Q: What does spin-polarised G₀W₀@HSE06 give for LiCrSe2 [P-3m1]?
A: The separation between the conduction band edge and the lowest unoccupied d level in G₀W₀ starting from HSE06 is 0.00 eV.

Task: estimate the spin-polarised G₀W₀@HSE06 result for orthorhombic Zn2FeO3 [No. 36] (start: HSE06).
Answer: separation between the conduction band edge and the lowest unoccupied d level in G₀W₀ starting from HSE06 3.25 eV

Task: estimate the spin-polarised G₀W₀@HSE06 result for orthorhombic CdVF4 [No. 65] (start: HSE06).
Answer: separation between the conduction band edge and the lowest unoccupied d level in G₀W₀ starting from HSE06 4.00 eV

Q: What does spin-polarised G₀W₀@HSE06 give for galaxite (manganese aluminate) (start: HSE06)?
A: The separation between the conduction band edge and the lowest unoccupied d level in G₀W₀ starting from HSE06 is 1.71 eV.